Calculated properties

Crystal & Symmetry & System & Theory & Remark & Result \\
\hline
near-interface oxygen vacancy in the a-Al2O3/ZnO(11-20) stack & - & 3.8-Å depth into ZnO relative to interface 1, bonded to 4 Zn atoms & HSE & one site in one model; a metastable level; this method missed its lab check & defect transition level above the valence band of ZnO for charge +2 → +1, without lattice relaxation after the transition 2.88 eV; lattice relaxation energy following the vertical +2 → +1 transition 0.83 eV; defect transition level above the valence band of ZnO for charge +1 → +2, without lattice relaxation after the transition 0.63 eV; lattice relaxation energy following the vertical +1 → +2 transition 1.42 eV; mass-weighted distortion ΔQ (+2/+1) 6.8 amu^½ Å \\
reaction AlH(CH3)2* → AlH(CH3)* + CH3* on Al/Ni-terminated NiAl(110) precovered with 3.0 (EtCp) per nm² & - & 1.64 nm² of surface per periodic cell & r2SCAN+rVV10//rev-vdW-DF2 & the same calculation in rev-vdW-DF2 missed its lab check on clean surfaces' barriers; an adsorbed state may be short-lived; the saddle has no imaginary mode on a rigid slab & transition-state energy relative to the separately adsorbed products 0.26 eV \\
CHOH(ads) on Mo(321) precovered with cyclopentadienyl (Cp) groups at 2.4 per nm² & - & 1.67 nm² of surface per periodic cell & RPBE//rev-vdW-DF2 & the same calculation in rev-vdW-DF2 missed its lab check on clean surfaces; the layer has a lower arrangement that the search missed; the clean surface's cell may differ in width & adsorption energy difference from the bare surface (positive if weaker) 0.11 eV \\
cubic RuSi & Pm-3m & interstitial bromine diffusion, the diffusing bromine pushes a host silicon atom off its site and takes its place along the way & r²SCAN & not checked against measurements; the small cell strains the interstitial, raising its energy; the small cell strains the saddle, raising its energy; the barrier differs much at the rougher settings that chose the path & migration energy for three-dimensional diffusion excluding zero-point energy 1.19 eV; E_m (3D diffusion, with ZPE) 1.17 eV \\
the gas-phase ligand exchange Rh(acac)(cod) + SiH2Cl2 → RhH(cod) + SiHCl2OC(CH3)(CHC(CH3)(O)) & - & acac: acetylacetonate, cod: 1,5-cyclooctadiene & r2SCAN-D4 on a saddle from the learned potential OrbMol-v2 & not checked against measurements; DFT didn't confirm this saddle & singlet TS electronic energy with respect to the isolated reactants 106.9 kJ/mol \\
cubic HfC & Fm-3m & substitutional zinc on the carbon site, rich limits from the elemental reference phases or the onset of spontaneous vacancy formation, neglecting secondary compound phases & RPBE on r2SCAN geometries & not checked against measurements & solution energy of Zn under Hf-rich conditions, relative to bulk Zn 2.59 eV; solution energy of Zn under C-rich conditions, relative to bulk Zn 3.71 eV \\
outward diffusion of C at the Ti(0001) surface & - & 1.9 C atoms/nm², from its most stable site 2.15 to 4.3 Å deep to that up to 2.15 Å deep & r2SCAN+rVV10 on rescaled rev-vdW-DF2 geometries & the same calculation in rev-vdW-DF2 missed its lab check; magnetic, but relaxed without spin; a whole plane shifted sideways, so it may depend on the slab's size & overall electronic energy barrier (w/o ZPVE) 1.87 eV \\
In vacancy near where Al2O3 meets the cation-terminated (001) face of In0.5Ga0.5As & - & 9.3 Å into the In0.5Ga0.5As from interface 2, the lower cation-terminated (001) face of In0.5Ga0.5As against Al2O3, at a site bonded to 4 As & HISS & one site in one model; a metastable level in HSE06; the defect moves or rebonds away from this site; not converged with the cell's size; the same calculation in HSE06 missed its lab check & 0/-1 trap level above the In0.5Ga0.5As valence band edge 0.19 eV \\
hydroxylated (101) face of α-cristobalite SiO2 with 4.9 OH nm⁻² present as single silanols & - & band of the Ge-O stretch of OH bonded to Ge (mixed with the motion of the slab's own bonds; the lower in wavenumber of 2 such; one mode per cell) at the reacting site after the step Ge-O-H* + Hf(NMe2)4 → Ge-O-Hf(NMe2)3* + HNMe2 (earlier: GeCl4 binds at O-H and loses Cl as HCl, then H2O replaces the grafted group's Cl with OH, releasing HCl (three times)), cell covering 1.6 square nanometres & rev-vdW-DF2 & such values missed their lab check in r2SCAN+rVV10; the product may have lower forms; less sure, as it couples to atoms that were held & harm. freq. 672 cm^-1 \\
bare C54-TiSi2(001) & - & Cl atom (bonded to Ti of the surface; one of 2 alike) of reacted MoCl5 (split into Cl3Mo (on Si and Ti) and 2 × Cl (on Ti)), coverage 0.64 per nm² & PBEsol ΔSCF on r2SCAN+rVV10 geometries & its lab check passed, but had no case like this; the thin slab distorts; the surface is metastable, as it has a lower form; may be in another magnetic state; other products may be lower & Cl 2p3/2 core-level binding energy relative to E_F (calibrated against one experimental peak) 197.92 eV \\
diamond-cubic Ge & Fd-3m & S on Ge's site next to a vacancy of Ge, net spin 0 μB at charge 0 and 1 μB at charge -1 & HISS & the spin is unsure & total mass-weighted distortion ΔQ (0/-1) 3.01 amu^½ Å; peak atomic displacement for the 0/-1 charge-state pair 0.14 Å \\
the gas-phase oxidative addition Rh(EtCp) + GeH4 → RhH(EtCp)(GeH3) & - & - & PBE0-D3(BJ)//ωB97X-D3(BJ) & the same calculation in ωB97M-V missed its lab check on transition metals' reaction enthalpies; a species has a lower isomer & ΔH_rxn at 298 K -177.5 kJ/mol \\
substrate-free HfO2 film 6 cation layers thick, cut parallel to the (-111) plane of the monoclinic P21/c crystal & - & 2 H2O per face per 44 Å² cell, with 2 Gd substituting Hf and 1 O vacancy in the same cell, dopants in the first cation layer & PBEsol on r2SCAN+rVV10 geometries & not checked against measurements & solution energy relative to bixbyite Gd2O3 and monoclinic HfO2 -0.179 eV per Gd \\
reconstructed bare β-Si3N4(0001) & - & one impact of a neutral 50 eV Ar atom, incidence along the surface normal, impact parameter 1.78 Å with respect to N at 0.8 Å depth and 0.46 Å with respect to Si at 1.9 Å depth, surface temperature 0 K, depth counted downward from the top host atom & r2SCAN molecular dynamics & one trajectory, not a mean & increase in potential energy at t = 0.8 fs -0.03 eV; increase in potential energy at t = 5 fs 0.11 eV; increase in potential energy at t = 9.2 fs 1.05 eV; increase in potential energy at t = 13.5 fs 4.52 eV; increase in potential energy at t = 18.1 fs 15.93 eV; increase in potential energy at t = 20.3 fs 24.30 eV \\
amorphous oxide of In and Zn in the atomic ratio 1:2 & - & Zn atom (bonded to 4 O at 1.90 to 2.02 Å), quenched sample no. 6, free of defects & HSE06 on r2SCAN geometries & such values missed their lab check; a learned potential made the glass & C_Q (e²qQ/h) of ⁶⁷Zn 21.9 MHz \\
reaction Ta(NH3)Cp(CO)3* → Ta(NH3)Cp(CO)2* + CO* on N-terminated ε-TaN(10-11) & - & - & harmonic transition-state theory on r2SCAN+rVV10//rev-vdW-DF2 & the same calculation in rev-vdW-DF2 missed its lab check on barriers; a bond is so stretched that an adsorbate may be little more than its pieces; a pose with a barely broken bond is lower; the barrier may be too low, as DFT didn't follow the whole path & log10 of the reverse rate constant in s⁻¹ at 300 °C, per site at unit coverages -1.8 \\
amorphous In-Zn oxide (In:Zn = 2:1) & - & In atom (bonded to 6 O; 3.78 Å from the defect) at interstitial H (charge -1; as a hydroxyl; nearest metals In at 2.6 Å, In at 2.8 Å, In at 2.8 Å, In at 2.8 Å and In at 3.2 Å) & r²SCAN & such values missed their lab check, which had only other elements; a learned potential made the glass; it may ionize in a larger cell; metals trap two of the electrons, and in HSE06 such forms are almost never as stable as charge +1; includes a lasting rearrangement of the glass & C_Q(¹¹⁵In) 153 MHz; EFG tensor asymmetry 0.25 \\
H-terminated Si(100)-(2×1) with one H per dimer atom & - & reaction Si-H* + Cu(dmap)2 → Si-Cu(dmap)* + Hdmap (ligand exchange on a hydrogen-ended surface; dmap = 1-dimethylamino-2-propoxo), cell cross-section 1.18 nm² parallel to the surface & HSE06-D3(BJ)//r2SCAN+rVV10 & not checked against measurements; a lower path may exist; crowded by its periodic images; the saddle may be that of another motion & activation energy with respect to the adsorbed reactant 0.42 eV; E_TS − E(separated reactants) -0.41 eV; reverse activation barrier measured from the adsorbed final state 0.45 eV \\
cubic ordered Ga0.75Al0.25P & P-43m & boron in an interstitial position, ordered alloy, under the most favorable growth conditions for the defect, Δμ_B = -0.2 eV relative to the elemental phase & r2SCAN with HSE06 band edges & a lower state may be missing; not checked against measurements & energy of formation for net charge -3 with the electron chemical potential at the VBM 11.00 eV; E_form (E_F at midgap) 4.20 eV \\
tmm adsorbed on Hf/N-terminated HfN(100) & - & tmm: trimethylenemethane & RPBE//rev-vdW-DF2 & the same calculation in rev-vdW-DF2 missed its lab check & reaction energy of formation from gaseous CH4 and gaseous H2 3.61 eV \\
w-AlN & - & substitutional gallium on the aluminum site paired with substitutional zinc on the aluminum site, charge 0, spin 1/2, about Cs symmetry, nucleus: N with 2 Al at 1.85 Å, 1 Ga at 1.95 Å and 1 Zn at 1.96 Å, 3.23 Å from the atom with the most spin & HSE & - & smallest-magnitude principal value of the ¹⁴N hyperfine tensor -0.27 MHz; intermediate-magnitude principal value of the ¹⁴N hyperfine tensor -0.35 MHz; largest-magnitude principal value of the ¹⁴N hyperfine tensor 11.7 MHz; core contribution to A_iso(¹⁴N) -3.90 MHz \\
hydroxylated monoclinic HfO2(001) surface carrying 7.6 bridging OH per nm² & - & ordered monolayer of the silanetriol C10H7F17O3Si (O-H* + R-Si(OH)3 → O-Si(OH)2R* + H2O, R = 1H,1H,2H,2H-perfluorodecyl), Γ = 3.79 molecules nm⁻², 1/cell & rev-vdW-DF2 & this kind of calculation missed its lab check; such changes were mostly too negative; the silanes aren't cross-linked & ΔΦ (vacuum level shift, no band bending) 1.22 eV \\
clean amorphous InGaZnO4 surface & - & C atom (bonded to O and Co; C-O 1.14 Å, C-Co 1.76 Å; one of 5 alike) of intact adsorbed dicobalt hexacarbonyl tert-butylacetylene, 0.86 nm⁻² coverage & r2SCAN ΔSCF on r2SCAN+rVV10 geometries & not checked against measurements; one small patch, and a learned potential made the glass; less sure, as electrons probably drifted into a level that the hole pulls down & core-level C 1s binding-energy shift (relative to C bonded to O and Co in gaseous CCTBA, a mean over 6 such atoms) 0.04 eV; final-state (screening) part of the C 1s shift (relative to C bonded to O and Co in gaseous CCTBA, a mean over 6 such atoms) -0.80 eV \\
single Ir impurity atom in low-density glassy SiO2 & - & 0 charge state, average over supercells & r²SCAN & not checked against measurements; the glass is a bond-switching model & E_m for migration 10 Å away from the lowest-energy site 2.40 eV \\